Simulation summary

- amorphous 49.2HfO2-39.1SiO2-11.7Al2O3 (mol%): r²SCAN+rVV10 (remark: a learned potential made the glass) average BEC of Al 2.92 e, average BEC of Hf 4.61 e, average BEC of O -2.03 e, average BEC of Si 3.43 e
- amorphous 24.2Nb2O5-41HfO2-34.8ZrO2 (mol%): r²SCAN+rVV10 (remark: a learned potential made the glass) average BEC of Hf 5.23 e, average BEC of Nb 5.93 e, average BEC of O -2.51 e, average BEC of Zr 5.35 e
- amorphous 25.8La2O3-50.3SiO2-23.9ZrO2 (mol%): r²SCAN+rVV10 (remark: a learned potential made the glass) average BEC of La 4.11 e, average BEC of O -2.18 e, average BEC of Si 3.27 e, average BEC of Zr 4.79 e
- amorphous Ge25Ga12Se63: r²SCAN+rVV10 (remark: a learned potential made the glass) average BEC of Ga 2.39 e, average BEC of Ge 2.38 e, average BEC of Se -1.41 e
- amorphous Sb17Sn5Se78: r²SCAN+rVV10 (remark: a learned potential made the glass) average BEC of Sb 2.72 e, average BEC of Se -0.78 e, average BEC of Sn 3.09 e
- amorphous Ge45S55: r²SCAN+rVV10 (remark: a learned potential made the glass) average BEC of Ge 2.33 e, average BEC of S -1.90 e
- amorphous In17Sb12Te63Se8: r²SCAN+rVV10 (remark: a learned potential made the glass) average BEC of In 3.10 e, average BEC of Sb 3.56 e, average BEC of Se -2.72 e, average BEC of Te -1.16 e
- amorphous Hf78Mg22 oxide: r²SCAN+rVV10 (remark: a learned potential made the glass) average BEC of Hf 4.90 e, average BEC of Mg 2.19 e, average BEC of O -2.42 e
- amorphous Sb34Ge6Se60: r²SCAN+rVV10 (remark: a learned potential made the glass) average BEC of Ge 2.50 e, average BEC of Sb 3.04 e, average BEC of Se -1.98 e
- amorphous 74SiO2-10.5La2O3-15.5TiO2 (mol%): r²SCAN+rVV10 (remark: a learned potential made the glass) average BEC of La 3.97 e, average BEC of O -1.85 e, average BEC of Si 3.36 e, average BEC of Ti 3.97 e
- amorphous 93.6TiO2-6.4Y2O3 (mol%): r²SCAN+rVV10 (remark: a learned potential made the glass) average BEC of O -2.64 e, average BEC of Ti 5.24 e, average BEC of Y 4.25 e
- amorphous Al0.48Zr0.31La0.21O1.352N0.202: r²SCAN+rVV10 (remark: a learned potential made the glass) average BEC of Al 2.79 e, average BEC of La 4.15 e, average BEC of N -2.74 e, average BEC of O -2.30 e, average BEC of Zr 4.71 e
- amorphous As15Ge6S79: r²SCAN+rVV10 (remark: a learned potential made the glass) average BEC of As 1.74 e, average BEC of Ge 2.54 e, average BEC of S -0.53 e
- a-Si-Ca-O-N (cation ratio Si:Ca = 66:34, N/(N+O) = 0.52): r²SCAN+rVV10 (remark: a learned potential made the glass) average BEC of Ca 2.40 e, average BEC of N -2.30 e, average BEC of O -2.00 e, average BEC of Si 3.07 e
- amorphous Ge32Se68: r²SCAN+rVV10 (remark: a learned potential made the glass) average BEC of Ge 2.33 e, average BEC of Se -1.10 e
- amorphous Ge38S62: r²SCAN+rVV10 (remark: a learned potential made the glass) average BEC of Ge 2.42 e, average BEC of S -1.48 e